DFT results

formula & symmetry & system & functional & total gallium spin population [electrons] & total germanium spin population [electrons] & total oxygen spin population [electrons] & total titanium spin population [electrons] \\
\hline
beta-gallia & C2/m & (Ge$_{\mathrm{Ga}}$–Ti$_{\mathrm{Ga}}$) defect complex, defect charge +1, S = 1/2, Ga positions (4 × O, d$_{avg}$ = 1.84 Å) and (6 × O, d$_{avg}$ = 2.00 Å), ~C1 point symmetry & DFT-HSE06 & 0.02 & 0.00 & 0.08 & 0.90 \\